Computed values

Compound; System; Method; Remark; log10 of the Eyring rate constant per bond (s⁻¹) at 80 °C and 1 M etchant
cleavage of the Si–N bond of the silicon nitride cluster model SiH(OH)2-NHSiH3 by HF in aqueous solution; 1 M etchant, 3 more waters treated explicitly, associative channel; r2SCAN-D4/SMD//B3LYP-D4; "this method missed its lab check; the change with temperature is unreliable; ωB97M-V's Si-N barriers are far below those from measured etch rates"; 4.7